low quartz SiO2(10-10) with 7.6 vicinal silanols per square nanometre, etch step (*O)Si(OH)3 + H2O(g) → *OH + Si(OH)4(g) (H2O breaking the last Si-O back bond; once the site has reacted with 2 H2O), simulation box with 1.31 nm² in-plane area by HSE06-D3(BJ)//r2SCAN+rVV10 with a CCSD(T) cluster correction (remark: not checked against measurements) => adsorption energy before reaction (negative if bound) -0.74 eV, reaction energy (from the separated reactants to the separated products) 0.84 eV, reaction energy (from the separated reactants to the adsorbed products, before desorption) -0.16 eV, desorption energy of the gaseous product 1.01 eV
Ge(111), with one H on each top Ge atom, etch step (*Ge)SiF3 + H2O(g) → *GeH + SiF3(OH)(g) (H2O breaking the last Si-Ge back bond), 1.25 nm² cell by r2SCAN+rVV10 (remark: not checked against measurements) => adsorption energy before reaction (negative if bound) -0.24 eV, reaction energy (from the separated reactants to the separated products) -0.78 eV, reaction energy (from the separated reactants to the adsorbed products, before desorption) -1.01 eV, desorption energy of the gaseous product 0.23 eV